cubic Sr5Ti3Si16N28 [P-43m], (110) surface / r2SCAN / E_surf: 1.54 J m⁻²